Calculated properties

LAK on r²SCAN geometries gives a Ga atom (neighbours O at 1.82, 1.83, 1.88 and 1.89 Å; nearest metal Zn at 3.16 Å; 4.67 Å from the defect) at an O vacancy (charge +1; the missing O was bonded to 1 Ga and 2 Zn; nearest metals Ga at 1.8 Å, Zn at 2.0 Å, Zn at 2.2 Å, Zn at 3.0 Å and Ga at 3.6 Å) in InGaZnO4 (amorphous, low density, 5.24 g/cm³) (remark: not checked against measurements; a learned potential made the glass; the isotropic part lacks core polarization; this form is never the stable one in HSE06) an A_iso(⁶⁹Ga) of 76.7 MHz, a principal value of A(⁶⁹Ga) with the smallest magnitude of 73.1 MHz, a ⁶⁹Ga hyperfine coupling Ayy (intermediate-magnitude principal value) of 73.1 MHz and a largest-magnitude principal component of the gallium-69 hyperfine interaction of 83.8 MHz.
HSE06 on r²SCAN geometries predicts that a Ga atom (neighbours O at 1.83, 1.85, 1.87 and 1.87 Å; nearest metal Zn at 2.82 Å; 4.46 Å from the defect) at an O vacancy (charge +1; the missing O was bonded to 1 Ga and 3 Zn; nearest metals Ga at 1.6 Å, Zn at 2.0 Å, Zn at 2.2 Å, Zn at 2.3 Å and Zn at 3.2 Å) in gallium zinc oxide (amorphous, 1 Ga per 2 Zn) (remark: not checked against measurements; a learned potential made the glass; this method's Ga and In couplings were 30 to 70% too small in two measured radicals; the isotropic part lacks core polarization; this form is never the stable one in HSE06) has an A_iso(⁶⁹Ga) of 69.0 MHz, a principal value of A(⁶⁹Ga) with the smallest magnitude of 65.9 MHz, a ⁶⁹Ga hyperfine coupling Ayy (intermediate-magnitude principal value) of 66.0 MHz and a largest-magnitude principal component of the gallium-69 hyperfine interaction of 75.1 MHz.
r2SCAN gives a Ga atom (neighbours O at 1.89, 1.91, 1.91, 1.93 and 2.08 Å; nearest metal Ga at 2.81 Å; 4.93 Å from the defect) at an O vacancy (charge +1; the missing O was bonded to 1 In, 1 Ga and 1 Zn; nearest metals Ga at 1.9 Å, Zn at 2.3 Å, In at 2.5 Å, Ga at 3.2 Å and Zn at 3.2 Å) in amorphous In-Ga-Zn-O (In:Ga:Zn = 1:2:1) (remark: not checked against measurements; a learned potential made the glass; this method's Ga and In couplings were 30 to 70% too small in two measured radicals; the isotropic part lacks core polarization; this form is never the stable one in HSE06) an A_iso(⁶⁹Ga) of 95.0 MHz, a principal value of A(⁶⁹Ga) with the smallest magnitude of 92.0 MHz, a ⁶⁹Ga hyperfine coupling Ayy (intermediate-magnitude principal value) of 92.0 MHz and a largest-magnitude principal component of the gallium-69 hyperfine interaction of 101 MHz.
r2SCAN gives a Ga atom (neighbours O at 1.81, 1.84, 1.87 and 1.91 Å; nearest metal Ga at 2.77 Å; 3.61 Å from the defect) at an O vacancy (charge +1; the missing O was bonded to 3 Ga; nearest metals Ga at 1.9 Å, Ga at 1.9 Å, Ga at 2.1 Å, Ga at 3.5 Å and Ga at 3.6 Å) in amorphous In-Ga-Zn-O (In:Ga:Zn = 1:3:2) (remark: not checked against measurements; a learned potential made the glass; this method's Ga and In couplings were 30 to 70% too small in two measured radicals; the isotropic part lacks core polarization; this form is never the stable one in HSE06) an A_iso(⁶⁹Ga) of 113 MHz, a principal value of A(⁶⁹Ga) with the smallest magnitude of 109 MHz, a ⁶⁹Ga hyperfine coupling Ayy (intermediate-magnitude principal value) of 109 MHz and a largest-magnitude principal component of the gallium-69 hyperfine interaction of 122 MHz.
LAK on r²SCAN geometries gives a Ga atom (neighbours O at 1.88, 1.90, 1.98, 1.98 and 2.01 Å; nearest metal Ga at 2.88 Å; 4.74 Å from the defect) at an O vacancy holding one H (charge 0; as H on metal; the missing O was bonded to 3 Ga; nearest metals Ga at 1.9 Å, Ga at 1.9 Å, Ga at 2.0 Å, Ga at 3.1 Å and Ga at 3.6 Å) in amorphous In-Ga oxide (In:Ga = 1:5) (remark: not checked against measurements; a learned potential made the glass; the isotropic part lacks core polarization; this form is never the stable one in HSE06) an A_iso(⁶⁹Ga) of 44.2 MHz, a principal value of A(⁶⁹Ga) with the smallest magnitude of 43.0 MHz, a ⁶⁹Ga hyperfine coupling Ayy (intermediate-magnitude principal value) of 43.0 MHz and a largest-magnitude principal component of the gallium-69 hyperfine interaction of 46.6 MHz.
r2SCAN gives a Ga atom (neighbours O at 1.83 and 1.83 Å; H at 1.76 Å; nearest metal Zn at 2.81 Å; 1.76 Å from the defect) with the most spin in its sphere at an O vacancy holding one H (charge 0; as H on metal; the missing O was bonded to 2 In and 1 Ga; nearest metals Ga at 1.9 Å, In at 2.0 Å, In at 2.3 Å, Ga at 3.3 Å and Zn at 3.4 Å) in amorphous In-Ga-Zn-O (In:Ga:Zn = 3:2:1) (remark: not checked against measurements; a learned potential made the glass; it may ionize in a larger cell; this method's Ga and In couplings were 30 to 70% too small in two measured radicals; the isotropic part lacks core polarization; this form is never the stable one in HSE06) an A_iso(⁶⁹Ga) of 3009 MHz, a principal value of A(⁶⁹Ga) with the smallest magnitude of 2933 MHz, a ⁶⁹Ga hyperfine coupling Ayy (intermediate-magnitude principal value) of 2940 MHz and a largest-magnitude principal component of the gallium-69 hyperfine interaction of 3155 MHz.
HSE06 on r²SCAN geometries gives a Ga atom (neighbours O at 1.84, 1.93, 1.93, 1.94 and 2.15 Å; nearest metal Ga at 2.87 Å; 2.54 Å from the defect) at interstitial H (charge 0; as H on metal; nearest metals Zn at 1.8 Å, Zn at 2.3 Å, Ga at 2.5 Å, Ga at 2.9 Å and Ga at 3.1 Å) in gallium zinc oxide (amorphous, 5 Ga per 1 Zn) (remark: a learned potential made the glass; this method's Ga and In couplings were 30 to 70% too small in two measured radicals; the isotropic part lacks core polarization; this form is never the stable one in HSE06) an A_iso(⁶⁹Ga) of -30.1 MHz, a principal value of A(⁶⁹Ga) with the smallest magnitude of -29.1 MHz, a ⁶⁹Ga hyperfine coupling Ayy (intermediate-magnitude principal value) of -30.2 MHz and a largest-magnitude principal component of the gallium-69 hyperfine interaction of -31.0 MHz.
LAK on r²SCAN geometries gives a Ga atom (neighbours O at 1.81, 1.88, 1.89 and 1.93 Å; nearest metal Ga at 3.01 Å; 4.31 Å from the defect) at an O vacancy (charge +1; the missing O was bonded to 3 Ga; nearest metals Ga at 1.7 Å, Ga at 1.9 Å, Ga at 2.5 Å, Ga at 3.0 Å and Ga at 3.5 Å) in amorphous Ga2O3 (remark: not checked against measurements; a learned potential made the glass; the isotropic part lacks core polarization; this form is never the stable one in HSE06) an A_iso(⁶⁹Ga) of 63.6 MHz, a principal value of A(⁶⁹Ga) with the smallest magnitude of 59.6 MHz, a ⁶⁹Ga hyperfine coupling Ayy (intermediate-magnitude principal value) of 60.2 MHz and a largest-magnitude principal component of the gallium-69 hyperfine interaction of 71.1 MHz.
LAK on r²SCAN geometries gives a Ga atom (neighbours O at 1.86, 1.88, 2.01 and 2.14 Å; H at 1.59 Å; nearest metal Ga at 2.86 Å; 1.59 Å from the defect) at an O vacancy holding one H (charge 0; as H on metal; the missing O was bonded to 2 Ga and 1 Zn; nearest metals Ga at 1.9 Å, Ga at 1.9 Å, Zn at 2.0 Å, Ga at 3.6 Å and Ga at 3.6 Å) in gallium zinc oxide (amorphous, 1 Ga per 1 Zn) (remark: not checked against measurements; a learned potential made the glass; it may ionize in a larger cell; the isotropic part lacks core polarization; this form is never the stable one in HSE06) an A_iso(⁶⁹Ga) of 549 MHz, a principal value of A(⁶⁹Ga) with the smallest magnitude of 532 MHz, a ⁶⁹Ga hyperfine coupling Ayy (intermediate-magnitude principal value) of 533 MHz and a largest-magnitude principal component of the gallium-69 hyperfine interaction of 583 MHz.
r2SCAN gives a Ga atom (neighbours O at 1.84, 1.84 and 1.94 Å; nearest metal Ga at 3.14 Å; 1.8 Å from the defect) with the most spin in its sphere at an O vacancy (charge +1; the missing O was bonded to 2 In and 1 Ga; nearest metals Ga at 1.8 Å, In at 2.5 Å, In at 2.5 Å, Zn at 2.9 Å and Ga at 3.0 Å) in amorphous In-Ga-Zn oxide (In:Ga:Zn = 2:3:1) (remark: not checked against measurements; a learned potential made the glass; it may ionize in a larger cell; this method's Ga and In couplings were 30 to 70% too small in two measured radicals; the isotropic part lacks core polarization; this form is never the stable one in HSE06) an A_iso(⁶⁹Ga) of 2572 MHz, a principal value of A(⁶⁹Ga) with the smallest magnitude of 2510 MHz, a ⁶⁹Ga hyperfine coupling Ayy (intermediate-magnitude principal value) of 2513 MHz and a largest-magnitude principal component of the gallium-69 hyperfine interaction of 2693 MHz.
r2SCAN predicts that a Ga atom (neighbours O at 1.86, 1.87, 2.00 and 2.09 Å; nearest metal Ga at 3.01 Å; 1.81 Å from the defect) with the most spin in its sphere at an O vacancy (charge +1; the missing O was bonded to 3 Ga; nearest metals Ga at 1.8 Å, Ga at 2.0 Å, Ga at 2.2 Å, Ga at 3.1 Å and Zn at 3.1 Å) in amorphous In-Ga-Zn oxide (In:Ga:Zn = 1:4:1) (remark: not checked against measurements; a learned potential made the glass; it may ionize in a larger cell; this method's Ga and In couplings were 30 to 70% too small in two measured radicals; the isotropic part lacks core polarization; this form is never the stable one in HSE06) has an A_iso(⁶⁹Ga) of 2323 MHz, a principal value of A(⁶⁹Ga) with the smallest magnitude of 2273 MHz, a ⁶⁹Ga hyperfine coupling Ayy (intermediate-magnitude principal value) of 2276 MHz and a largest-magnitude principal component of the gallium-69 hyperfine interaction of 2419 MHz.
r2SCAN predicts that a Ga atom (neighbours O at 1.80, 1.86, 1.87 and 1.87 Å; nearest metal Ga at 3.13 Å; 4.53 Å from the defect) at an O vacancy (charge +1; the missing O was bonded to 3 Ga; nearest metals Ga at 1.8 Å, Ga at 2.3 Å, Ga at 2.7 Å, Ga at 2.9 Å and Ga at 3.0 Å) in indium gallium oxide (amorphous, 1 In per 2 Ga) (remark: not checked against measurements; a learned potential made the glass; it may ionize in a larger cell; this method's Ga and In couplings were 30 to 70% too small in two measured radicals; the isotropic part lacks core polarization; this form is never the stable one in HSE06) has an A_iso(⁶⁹Ga) of 120 MHz, a principal value of A(⁶⁹Ga) with the smallest magnitude of 117 MHz, a ⁶⁹Ga hyperfine coupling Ayy (intermediate-magnitude principal value) of 118 MHz and a largest-magnitude principal component of the gallium-69 hyperfine interaction of 126 MHz.
r2SCAN gives a Ga atom (neighbours O at 1.91, 1.91, 1.95, 2.00 and 2.08 Å; nearest metal Zn at 2.89 Å; 4.31 Å from the defect) at an O vacancy (charge +1; the missing O was bonded to 2 Ga and 1 Zn; nearest metals Ga at 1.7 Å, Ga at 1.8 Å, Zn at 2.2 Å, Zn at 3.0 Å and Ga at 3.0 Å) in gallium zinc oxide (amorphous, 2 Ga per 1 Zn) (remark: not checked against measurements; a learned potential made the glass; this method's Ga and In couplings were 30 to 70% too small in two measured radicals; the isotropic part lacks core polarization; this form is never the stable one in HSE06) an A_iso(⁶⁹Ga) of 100 MHz, a principal value of A(⁶⁹Ga) with the smallest magnitude of 96.0 MHz, a ⁶⁹Ga hyperfine coupling Ayy (intermediate-magnitude principal value) of 96.0 MHz and a largest-magnitude principal component of the gallium-69 hyperfine interaction of 107 MHz.
r2SCAN predicts that a Ga atom (neighbours O at 1.78, 1.82 and 1.84 Å; nearest metal Ga at 2.62 Å; 5.09 Å from the defect) at an O vacancy (charge +1; the missing O was bonded to 1 Ga and 3 Zn; nearest metals Zn at 2.1 Å, Zn at 2.2 Å, Zn at 2.5 Å, Ga at 2.5 Å and Ga at 3.1 Å) in amorphous In-Ga-Zn-O (In:Ga:Zn = 1:3:6) (remark: not checked against measurements; a learned potential made the glass; this method's Ga and In couplings were 30 to 70% too small in two measured radicals; the isotropic part lacks core polarization; this form is never the stable one in HSE06) has an A_iso(⁶⁹Ga) of 655 MHz, a principal value of A(⁶⁹Ga) with the smallest magnitude of 590 MHz, a ⁶⁹Ga hyperfine coupling Ayy (intermediate-magnitude principal value) of 595 MHz and a largest-magnitude principal component of the gallium-69 hyperfine interaction of 780 MHz.